| crystal | case | method | remark | log10 of the pseudo-first-order Eyring rate constant per bond in s⁻¹ at 80 °C and 1 mol/L etchant | log10 of the pseudo-first-order Eyring rate constant per bond in s⁻¹ at 160 °C and 1 mol/L etchant |
|---|---|---|---|---|---|
| silicon nitride wet-etch step in which aqueous H3O⁺ breaks the Si-N bond of the model cluster SiF3-NHSiF3 by acid hydrolysis | 3 additional explicit H₂O, etchant at 1 mol L⁻¹, associative reaction path | PBE0-D3(BJ)/SMD//B3LYP-D4 | this method missed its lab check; the change with temperature is unreliable; probably too high, as the hydronium must stay beside the bond; ωB97M-V's Si-N barriers are far below those from measured etch rates | 4.4 | 4.1 |